DFT results

At the ωB97X-D3(BJ) level, gaseous ScH2(NH2)⁻ (doublet, anion of: amidodihydridoscandium) shows a Hirshfeld charge on the Sc atom of -0.05 e, a Hirshfeld charge on each lone H on the central Sc of -0.30 e, a Hirshfeld charge on the amido ligand of -0.35 e, a Hirshfeld spin population on the Sc atom of 0.96, a Hirshfeld spin population on each lone H on the central Sc of 0.01 and a Hirshfeld spin population on the amido ligand of 0.02.